DFT results

At the r2SCAN meta-GGA level, RuTiCa2O6 (P2_1/c) shows a B0 of 193 GPa.
According to r2SCAN+rVV10, SnSe2O8 (C2/c) has a B0 of 20 GPa.
At the r2SCAN+rVV10 level, Ga3InSe4 (P6_3mc) shows a B0 of 31 GPa.
According to r2SCAN meta-GGA, Ti3AsN (Cmcm) has a B0 of 185 GPa.
At the r2SCAN meta-GGA level, AlGd3S6 (Cmc2_1) shows a B0 of 68 GPa.
At the r2SCAN meta-GGA level, Ru2SrO6 (P-31m) shows a B0 of 104 GPa.
At the r2SCAN meta-GGA level, Ba5Bi3O (I4/mcm) shows a B0 of 27 GPa.
According to r2SCAN meta-GGA, Ir2AgGa (P4/mmm) has a B0 of 205 GPa.
According to r2SCAN meta-GGA, Cu2Ac3Ge4 (C2/m) has a B0 of 77 GPa.
According to r2SCAN+U, MgCuO2 (Cmme) has a B0 of 165 GPa.
According to r2SCAN meta-GGA, NiWB2 (Pnma) has a B0 of 326 GPa.
At the GGA-PBEsol level, HfMgB4 (P6/mmm) shows a B0 of 189 GPa.
At the r2SCAN meta-GGA level, rutile TaO2 (P4_2/mnm) shows a B0 of 274 GPa.
According to r2SCAN meta-GGA, Al5Co6Fe (Cmmm) has a B0 of 181 GPa.
At the r2SCAN meta-GGA level, GaPtSc (Pnma) shows a B0 of 135 GPa.
At the r2SCAN+U level, BaGa2O9P2 (C2) shows a B0 of 67 GPa.
At the r2SCAN meta-GGA level, Ti3NiAl2O (Fd-3m) shows a B0 of 170 GPa.
According to r2SCAN+rVV10, Zn2HgPd5 (I4/mmm) has a B0 of 166 GPa.
At the r2SCAN+rVV10 level, NbCu2KSe4 (Ama2) shows a B0 of 27 GPa.
At the r2SCAN meta-GGA level, Ta3Ca2Na2O10 (I4/mmm) shows a B0 of 132 GPa.
According to r2SCAN meta-GGA, Zr4NiZn (P4/mmm) has a B0 of 114 GPa.
At the r2SCAN+rVV10 level, Zn3CdO4 (P-43m) shows a B0 of 141 GPa.
At the r2SCAN meta-GGA level, CdRh2O4 (Fd-3m) shows a B0 of 189 GPa.
According to r2SCAN+U, LiNiMnO4 (Imma) has a B0 of 139 GPa.